Co [P63/mmc], random distribution of Si on the Co sublattice, 6.2 defects per 100 lattice sites, initialized ferromagnetically by DFT-PBEsol => density of states at the Fermi level 0.87 states/(eV atom)
W [Im-3m], free-standing 0.67 nm thick (110) film, 3 atomic layers, with 7 O atoms/nm² adsorbed in an ordered layer on the top face by PBEsol + non-self-consistent spin-orbit coupling on rescaled r2SCAN geometries => density of states at the Fermi level (per atom of the conductor) 0.704 states/(eV atom)
Pt [Fm-3m], free-standing 0.78 nm thick (100) film, 4 atomic layers by r2SCAN on rescaled PBEsol geometries => density of states at the Fermi level 1.66 states/(eV atom)
NiAl [Pm-3m], self-supporting film (orientation (110), thickness 3.04 nm), thickness: 15 atomic layers, adsorbate: F (ordered, top side only), coverage: 8.6 atoms/nm² by DFT-r2SCAN => density of states at the Fermi level (per atom of the conductor) 0.409 states/(eV atom)
TiSi2 [Cmcm], self-supporting film (orientation (001), thickness 0.53 nm), thickness of 3 atomic planes by PBEsol on rescaled r2SCAN geometries => density of states at the Fermi level 0.495 states/(eV atom)
Au [Fm-3m], free-standing 1.19 nm thick (111) film, 5 atomic layers by DFT-r2SCAN => density of states at the Fermi level 0.292 states/(eV atom)
TaC [Fm-3m], random distribution of S on the C sublattice, 12.0 defects per 100 lattice sites, i.e. 24% of the C sublattice by r2SCAN on PBEsol geometries => density of states at the Fermi level 0.34 states/(eV atom)
Al3Ni [Pnma], randomly placed Ni vacancies, 6.2 per 100 lattice sites, or 25% of the Ni sites by r2SCAN on PBEsol geometries => density of states at the Fermi level 0.29 states/(eV atom)
NbAs [I41md], self-supporting film (orientation (100), thickness 0.69 nm), thickness: 4 atomic layers, adsorbate: H (ordered, top side only), coverage: 2.4 atoms/nm² by DFT-r2SCAN (remark: a slightly lower magnetic state may exist) => density of states at the Fermi level (per atom of the conductor) 0.620 states/(eV atom)
CoSi [P213], randomly placed Ge atoms on Si sites, 12.0 per 100 lattice sites, or 24% of the Si sites by LDA on PBEsol geometries => density of states at the Fermi level 0.19 states/(eV atom)
IrAl [Pm-3m], self-supporting film (orientation (111), thickness 1.12 nm), 13-layer slab, Al-terminated on both sides by PBEsol + non-self-consistent spin-orbit coupling on rescaled r2SCAN geometries => density of states at the Fermi level 0.361 states/(eV atom)
HfN [Fm-3m], random distribution of hafnium vacancies, 12.0 defects per 100 lattice sites, i.e. 24% of the Hf sublattice by r2SCAN on PBEsol geometries => density of states at the Fermi level 0.071 states/(eV atom)
TiAl [P4/mmm], randomly placed Ti vacancies, 5.9 per 100 lattice sites, or 12% of the Ti sites by r2SCAN on PBEsol geometries (remark: a cell changed shape, which a film might not allow) => density of states at the Fermi level 0.78 states/(eV atom)
Ir [Fm-3m], self-supporting film (orientation (111), thickness 1.11 nm), thickness: 5 atomic layers, adsorbate: F (ordered, top side only), coverage: 7.8 atoms/nm² by RPBE on rescaled r2SCAN geometries => density of states at the Fermi level (per atom of the conductor) 1.21 states/(eV atom)
RhAl [Pm-3m], self-supporting film (orientation (110), thickness 0.63 nm), thickness: 3 atomic layers, adsorbate: F (ordered, top side only), coverage: 8 atoms/nm² by DFT-r2SCAN => density of states at the Fermi level (per atom of the conductor) 0.292 states/(eV atom)
Al3Sc [Pm-3m], site-exchange disorder, degree of long-range order η = 0.49, 1 for perfect order, 0 for a random alloy by LDA on PBEsol geometries => density of states at the Fermi level 0.57 states/(eV atom), energy above the perfect crystal 0.228 eV/atom